First-principles data

Crystal  Space group  Method  Lattice mismatch strain on Si(111) (best symmetry-preserving match) [%]  Minimum matching area on Si(111) within 2% lattice mismatch [Å²]  Misfit strain for the best simple symmetry-preserving match to Si(111) [%]  Misfit strain for the best simple lattice match to Si(111) [%]
AgBC4N4  P-43m, cubic  DFT (r2SCAN)  5.2  167  5.2  5.2